- Si [Fd$\bar{3}$m], Lomer edge dislocation with an Pd interstitial, Burgers vector 1/2⟨110⟩, line along ⟨110⟩, glide plane (001), core structure: 5/7 ring, one defect per 15.4 Å of line: HSE06 on r2SCAN geometries (remark: the same calculation in r2SCAN missed its lab check; the crystal between the cell's cores is strongly sheared) E$_{b}$ to the dislocation (q = 0, E$_{b}$ > 0 attractive) 0.92 eV
- clean m-HfO$_{2}$($\bar{1}$11), surface Hf atom (bonded to 6 O, and to 2 F of the adsorbate; 0.8 Å below the adsorbate-free surface's top heavy atom) beside the adsorbed product of the step WF5* → WF4* + F* (earlier: WF6 dissociates at its bond to F), adsorption density 0.76 nm⁻²: r2SCAN ΔSCF on r2SCAN+rVV10 geometries (remark: its lab check passed, but had no case like this; the product may have lower forms; less sure for a transition metal in a compound) XPS chemical shift of Hf 4f7/2 from the substrate component 0.48 eV, initial-state term of ΔE$_{B}$(Hf 4f7/2) relative to the substrate line 0.34 eV, final-state component of the Hf 4f7/2 CLS (referenced to the substrate line) 0.14 eV